First-principles data

BeTl₂GeTe₄ (I4̄2m), ordered, space group I4̄2m, 33% unlike pairs
functional: HSE06
remark: doubtful: it includes the strain energy of another functional's geometry
relative energy taking the I4̄2m atomic ordering with 100% unlike-species pairs as zero: 53.09 meV atom⁻¹

Na2ZnSnSe4 (Fmm2)
functional: HSEsol
remark: doubtful: it includes the strain energy of another functional's geometry
relative energy taking the I4̄2m atomic ordering with 100% unlike-species pairs as zero: 22.88 meV atom⁻¹

K2CdSiTe4 (I-42m), I-42m order with 33% unlike pairs
functional: LDA
remark: doubtful: it includes the strain energy of another functional's geometry
relative energy taking the I4̄2m atomic ordering with 100% unlike-species pairs as zero: 68.26 meV atom⁻¹